DFT results

[rigid-ion Morse (force field)] GeSiO4 (P3), P3 order with 62% unlike pairs: E − E(P321 ordering) = -4.097 meV atom⁻¹